Simulation summary

Q: What does HSE06-D3(BJ)//r2SCAN+rVV10 give for the reaction Si2H6(g) → Si2H5* + H* (dissociative adsorption) at the two atoms of one dimer (bare Si and bare Si) on clean Si(001)-2×1, strained by −1.5% in its plane (2.29 nm² cell) (remark: not checked against measurements)?
A: The binding energy before reaction (negative if bound) is -0.84 eV and the reaction energy with the separated reactants as the zero of energy, to the product is -2.68 eV.

Task: estimate the rev-vdW-DF2//r2SCAN+rVV10 result for the reaction O-MoCl4* + N2H4 → O-MoCl3(NHNH2)* + HCl (co-reactant's ligand exchange; following O-H* + MoCl5 → O-MoCl4* + HCl; the grafted Mo is bonded to one O of the surface) on α-cristobalite SiO2(101) terminated by 4.9 non-geminal single silanol groups per nm² (surface cell area 1.63 nm²) (remark: not checked against measurements).
Answer: binding energy before reaction (negative if bound) -1.66 eV, net reaction energy including product desorption, from separated reactants to separated products -0.60 eV, E(separated products, best site found) − E(separated reactants) -0.76 eV, ΔE_rxn from the separated reactants to the adsorbed products, prior to desorption -0.81 eV and E_des of the gaseous product 0.21 eV

Task: estimate the rev-vdW-DF2//r2SCAN+rVV10 result for the reaction P(SiH3)3(g) + Cl* → P(SiH3)2* + SiH3Cl(g) (exchange with a surface group; the two bonds swap partners) at a surface Ge atom next to Ge on Si(001)-(2×1):Cl (surface cell area 2.36 nm²) (remark: not checked against measurements).
Answer: binding energy before reaction (negative if bound) -0.32 eV, net reaction energy including product desorption, from separated reactants to separated products -0.33 eV and ΔE_rxn from the separated reactants to the adsorbed products, prior to desorption 0.06 eV

Q: What does rev-vdW-DF2//r2SCAN+rVV10 give for the reaction SnH4(g) + H* → SnH3* + H2(g) (exchange with a surface group; the two bonds swap partners) at a surface Ge atom on hydrogen-terminated Ge(110) surface (surface cell area 1.36 nm²) (remark: not checked against measurements)?
A: The binding energy before reaction (negative if bound) is -0.17 eV and the E(separated products, best site found) − E(separated reactants) is -0.63 eV.